Simulation summary

Q: What does PBE+D3 give for a (110)-oriented monoclinic K6Cl5Br surface (P2/m) (3.9 Å slab)?
A: The electron affinity χ is 1.77 eV.

Q: What does DFT (LDA) give for a (11-20)-oriented hexagonal Ag3Ge surface (P-6m2) (8.6 Å slab)?
A: The specific surface energy is 1.07 J/m².